Computed values

With ωB97X-D3(BJ), we obtain for the gas-phase protolysis TaH3(CH3O)2 + H2 → TaH4(CH3O) + CH3OH a Ta-H distance (new bond in the first product) of 1.75 Å, a Ta-H Mayer bond order (new bond in the first product) of 0.97, a Hirshfeld charge on the Ta in the first product of 0.60 e, a H-O distance (new bond in the second product) of 0.96 Å and a H-O Mayer bond order (new bond in the second product) of 0.98.
With r²SCAN, we obtain for B bound to the Pd vacancy in Pd2Si (space group P-62m, no. 189) (B–vacancy complex on the most favourable inequivalent Pd site, first shell 2 Si and 4 Pd, with vacancy formation, B drawn from solid α-rhombohedral B, Pd reservoir the pure element) (remark: not checked against measurements; a site further from the vacancy may bind it more) a solution energy (without zero-point energy) of 2.62 eV.
Calculations on the etch step (*N)ZrF3 + HF(g) → *NH + ZrF4(g) (HF breaking the last Zr-N back bond; once the site has reacted with 2 HF; Zr in place of the reacting Si atom; the site also has a dative bond to *NH2) on β-Si3N4(0001) slab capped with 6.0 NH2/nm² and 6.0 NH/nm² (1.50 nm² slab model) with transition-state theory on HSE06-D3(BJ)//r2SCAN+rVV10 with a ωB97M-V cluster correction (remark: r2SCAN+rVV10 missed its lab check on barriers; the products lie above the transition state) yield a log10 of the rate constant of crossing the barrier in s⁻¹ (from the adsorbed state, 25 °C) of -8.0, a log10 of the rate constant of crossing the barrier in s⁻¹ (from the adsorbed state, 250 °C) of 0.9 and a log10 of the rate constant of crossing the barrier in s⁻¹ (from the adsorbed state, 600 °C) of 5.6.
Calculations on a Zn atom (bonded to 4 O; 2.29 Å from the defect) at an O vacancy with one H 3.3 Å away (charge -1; as H on metal; the missing O was bonded to 3 In and 1 Zn; the metals nearest to the vacant site are In at 1.7 Å, In at 2.1 Å, In at 2.5 Å, In at 2.7 Å and Zn at 3.7 Å) in amorphous indium gallium zinc oxide with an atomic ratio of In:Ga:Zn = 3:1:2 with r²SCAN (remark: such values missed their lab check; a learned potential made the glass; it may ionize in a larger cell; metals trap two of the electrons, and in HSE06 such forms are almost never as stable as charge +1) yield a quadrupole coupling C_Q of ⁶⁷Zn of -22.3 MHz and a field-gradient asymmetry η of 0.54.
Calculations on a Zn atom (bonded to 4 O; to 5 O without the defect; 2.85 Å from the defect) at an O vacancy (charge +2; the missing O was bonded to 4 Zn; nearest metals Zn at 2.0 Å, Zn at 2.2 Å, Zn at 2.6 Å, Zn at 2.9 Å and Zn at 3.3 Å) in amorphous gallium zinc oxide with an atomic Ga:Zn ratio of 1:5 with r²SCAN (remark: such values missed their lab check; a learned potential made the glass) yield a quadrupole coupling C_Q of ⁶⁷Zn of 12.0 MHz and a field-gradient asymmetry η of 0.71.
With r2SCAN-D4/SMD//B3LYP-D4 with no outer waters and a literature proton hydration energy, we obtain for the acid ionization of [Sn(C6H6O7)(OH)2(H2O)2] to [Sn(C6H5O7)(OH)2(H2O)]⁻ and H⁺ with loss of H2O in aqueous solution (ligand, in any protonation state: citrate) (remark: the same calculation in ωB97M-V/SMD missed its lab check; the method's mean absolute error on like measurements is 4.0 log units) a pKa at 25 °C of -3.0.
With PBEsol ΔSCF on r2SCAN+rVV10 geometries, we obtain for a C atom (in CO; bonded to O, and to Al of the surface) of the adsorbed product of the step Co(C5H5)(CO)* → Co(C5H5)* + CO* (earlier: CoCp(CO)2 dissociates at its bond to CO) on clean Al(111) surface (adsorbed at a surface density of 0.91 × 10¹⁴ per cm²) (remark: not checked against measurements; the product may have lower forms) a core-level C 1s binding-energy shift (relative to C bonded to O and Co in gaseous CoCp(CO)2, after adding the adsorbate-free surface's work function) of -3.00 eV.
Calculations on an O atom (bonded to 2 In and 1 Zn; 3.26 Å from the defect) at an O vacancy with one H 2.8 Å away (charge -1; as H on metal; the missing O was bonded to 3 In; the metals nearest to the vacant site are In at 1.4 Å, Zn at 2.0 Å, Zn at 2.4 Å, In at 2.5 Å and Zn at 3.2 Å) in amorphous indium zinc oxide with an atomic In:Zn ratio of 2:1 with LAK on r2SCAN geometries (remark: such values missed their lab check; a learned potential made the glass; the structure isn't a minimum in HSE06; it may ionize in a larger cell; metals trap two of the electrons, and in HSE06 such forms are almost never as stable as charge +1) yield a quadrupole coupling C_Q of ¹⁷O of 4.86 MHz.
Calculations on polar orthorhombic HfO2 whose cation sites are 3.12% Al and 3.12% Sc, with 1.56% of the O sites vacant to compensate (zero pressure, one Hf30AlScO63 SQS) with HSE (remark: not checked against measurements) yield a Hill bulk modulus of 203 GPa and a Hill shear modulus of 107 GPa.
Calculations on N replacing O neighboring interstitial Na in quartz (O2Si) (space group P3221, no. 154) (charge +1, spin 1/2, about C1 symmetry, nucleus: O with 2 Si at 1.60 to 1.61 Å, 2.69 Å from the atom with the most spin) with r2SCAN on HSE06 geometries (remark: in a test radical the isotropic part was over 25% off the all-electron value) yield an isotropic ¹⁷O hyperfine coupling a of -3.44 MHz and an axial ¹⁷O hyperfine coupling b (A∥ = a + 2b) of -4.72 MHz.
With r2SCAN with HSE06 band edges, we obtain for interstitial O in Al3N4Y (space group Cm, no. 8) (ordered alloy, under the most favorable growth conditions for the defect, Δμ_O = -4.53 eV relative to the elemental phase) (remark: a lower state may be missing; not converged with the cell's size; the host itself is unstable; the chemical potentials are unsure; not checked against measurements) a formation energy with Fermi level at valence band top (charge +2) of 1.99 eV and a formation energy with Fermi level at valence band top (charge +1) of 2.82 eV.
Calculations on a vacancy on an O site with N incorporated, near the interface of SiO2 on Si(001) (structure model 3) (distance from interface 1 into the Si: 0.3 Å) with HISS (remark: one site in one model; includes a wider rearrangement of the stack; its depth differs with its charge; not checked against measurements) yield a binding energy (positive if bound) relative to a free N atom (Fermi level at the VBM of Si) of 6.44 eV and a binding energy (positive if bound) relative to a free N atom (Fermi level at mid-gap of Si) of 5.73 eV.
With r²SCAN, we obtain for In-doped, O-deficient tetragonal HfO2 (P42/nmc) with In on 6.25% of cation sites and compensating vacancies on 1.56% of O sites (epitaxial constraint: polar phase (111), biaxial strain 0%, orientation of lowest energy for this phase, 1 SQS, Hf30In2O63) (remark: the same calculation in r2SCAN+rVV10 missed its lab check; the tetragonal cell is distorted, and is tetragonal only on average) an energy relative to the polar Pca21 film of 50.3 meV per formula unit.
Calculations on an ordered monolayer of the alkyne C14H26 (Si-H* + R-C≡CH → Si-CH=CHR*, R = dodecyl) on Si(110), with one H on each top Si atom (3.19 molecules per nm², 2 per cell) with r2SCAN+rVV10 on rev-vdW-DF2 geometries (remark: not checked against measurements) yield a reaction energy per molecule (from the uncoated surface and the gas, negative if favourable) of -3.05 eV.
Calculations on the vapor-phase conversion of AlH(CH3)2 and SiF4 into AlH(CH3)F and SiF3CH3 by exchange of ligands with PW6B95-D3(BJ)//ωB97X-D3(BJ) (remark: not checked against measurements) yield an activation enthalpy at 298 K (from separated reactants, singlet path) of 23.9 kJ/mol.
With LAK ΔSCF on r2SCAN geometries, we obtain for an added O atom (bonded to 1 Al at 1.84 Å and 4 Ti at 2.03 to 2.08 Å; 4.0 Å into the electrode from the electrode's outer plane) at interstitial O (4.0 Å into the electrode from the electrode's outer plane) in a stack of Ti3AlC(001)/a-HfO2/Ti3AlC(001) stack (remark: atoms' shifts narrowly missed their lab check; one small model of the interface; the stack's own moments are left out) a core-level O 1s binding energy (from the Fermi level, calibrated to one measured line) of 531.47 eV.
With r2SCAN-D4/SMD//B3LYP-D4, we obtain for hydrolysis of the Si–O bond in the SiO2 cluster model Si(OSiH3)F2-OSiH3 by H2O in aqueous solution (1 extra explicit H2O, pure water with no added etchant, stepwise via adduct) (remark: this method missed its lab check; the change with temperature is unreliable) a log10 of the Eyring rate per bond in s⁻¹ (80 °C, in pure water) of 2.5 and a log10 of the Eyring rate per bond in s⁻¹ (160 °C, in pure water) of 2.7.
With HSE06 on r2SCAN geometries, we obtain for a Ga atom (with a share of the trapped electrons; neighbours O at 1.86, 1.88 and 1.96 Å; nearest metal In at 2.78 Å; 1.81 Å from the defect) at an O vacancy (charge 0; the missing O was bonded to 2 In and 1 Ga; nearest metals In at 1.7 Å, Ga at 1.8 Å, In at 2.6 Å, Zn at 3.7 Å and Ga at 3.8 Å) in amorphous indium gallium zinc oxide with an atomic ratio of In:Ga:Zn = 10:1:1 (remark: such values missed their lab check; a learned potential made the glass) a quadrupole coupling C_Q of ⁷¹Ga of 16.9 MHz and a field-gradient asymmetry η of 0.44.
Calculations on Pt(MeCp)Me3 adsorbed on bare Cu2O(111) (adsorbed as the whole molecule, 0.81 per square nanometre) with RPBE-D3//r2SCAN+rVV10 (remark: not checked against measurements; partly dissociated, with a bond stretched by over 18%) yield an adsorption energy (negative if bound) of -2.06 eV.
Calculations on a C atom (in CH3O; bonded to 3 H and O) of the adsorbed product of the step OH* + MeOH → OMe* + H2O on hydroxylated wurtzite ZnO(0001), with 5.6 bridging OH per nm² (coverage 0.92 per nm²) with PBEsol ΔSCF on r2SCAN+rVV10 geometries (remark: the slab has an unscreened polarization field; the slab's own field lowers the top's lines by roughly 0.2 eV against the substrate's; the product may have lower forms) yield a core-level C 1s binding energy (from the vacuum level of the adsorbate-free surface, calibrated to one measured line) of 289.72 eV.
Calculations on Zr on Ga's site next to interstitial O in beta-Ga2O3 (space group C2/m) (in its lowest form at each charge) with r²SCAN (remark: not checked against measurements) yield a lowest principal value of the elastic dipole (positive if it expands the crystal) (charge -1, Fermi level at the valence band top) of 18.0 eV, a middle principal value of the elastic dipole (positive if it expands the crystal) (charge -1, Fermi level at the valence band top) of 23.7 eV and a highest principal value of the elastic dipole (positive if it expands the crystal) (charge -1, Fermi level at the valence band top) of 24.4 eV.
With DD-r2SCAN + one-dimensional multiphonon theory with HSE06 coupling, we obtain for Co replacing Al in AlN (spin magnetic moments of 5 and 4 μB in charge states +1 and 0, respectively) (remark: other routes probably dominate; such values missed their lab check badly, and real capture can be far faster) a direct multiphonon capture cross-section at 300 K (hole capture at charge 0) of 8.7e-19 cm².
Calculations on S on Si sites at the (211) twin boundary in C11b MoSi2 (solute on the Si site 2.0 Å away from the interface plane, boundary area of 0.85 nm² per solute atom) with r²SCAN (remark: not checked against measurements) yield a segregation energy from a substitutional site in bulk MoSi2 (negative if bound) of 0.01 eV.
With binary-encounter-Bethe (BEB) theory on G0W0 levels//ωB97X-D3(BJ), we obtain for gaseous Ru(C4H6)(CO) (name: (butadiene)(carbonyl)ruthenium) (remark: not checked against measurements) a total electron-impact ionization cross section at 50 eV of 20.2 Å², a total electron-impact ionization cross section at 70 eV of 21.2 Å², a total electron-impact ionization cross section at 100 eV of 20.7 Å², a total electron-impact ionization cross section at 200 eV of 16.5 Å², a total electron-impact ionization cross section at 500 eV of 9.80 Å² and a total electron-impact ionization cross section at 1000 eV of 5.96 Å².